{"compound": "zinc-blende InP", "space_group": "F-43m", "system": "Se on P's site next to a vacancy of In, charge -1, spin 1/2, about Cs symmetry, nucleus: P with 4 In at 2.56 to 2.57 Å, 4.05 Å from the atom with the most spin", "method": "PBEsol on HSE06 geometries", "remark": "the isotropic part lacks core polarization; in a test radical the isotropic part was over 25% off the all-electron value", "³¹P Fermi contact hyperfine constant [MHz]": 26.6, "axial hyperfine parameter b of phosphorus-31 (with A∥ = a + 2b) [MHz]": 15.7}
{"compound": "zinc-blende gallium phosphide", "space_group": "F-43m", "system": "Os-on-Ga substitution (Os_{Ga}), charge 0, spin 1/2, about C3v symmetry, nucleus: P with 4 Ga at 2.36 Å, 6.0 Å from the atom with the most spin, mean of 3 alike", "method": "PBEsol on HSE06 geometries", "remark": "the isotropic part lacks core polarization; in a test radical the isotropic part was over 25% off the all-electron value", "³¹P Fermi contact hyperfine constant [MHz]": 73.5, "axial hyperfine parameter b of phosphorus-31 (with A∥ = a + 2b) [MHz]": 6.22}